Simulation summary

| Formula | Space group | Method | Lowest optical phonon at the zone centre (negative if imaginary) [cm⁻¹] |
|---|---|---|---|
| Ba2HgTe2F2 | P-4m2 | HSE06 | 38.93 |